First-principles data

Zr2Ni2GaBi (I-42d), (101) surface, ending in half a plane of Ni over ZrBi, Ni and ZrGa, from the bulk band edges by r2SCAN => ionization potential (IP) 4.30 eV